1. orthorhombic Ra$_2$SiO$_4$ (Pnma, orthorhombic): DFT-r2SCAN energy released on reaction with ice 0.07 eV per molecule, first-step mass uptake from ice 13.2 %
2. β-K2SO4-type barium orthosilicate: DFT-r2SCAN energy released on reaction with ice 0.05 eV per molecule, first-step mass uptake from ice 19.6 %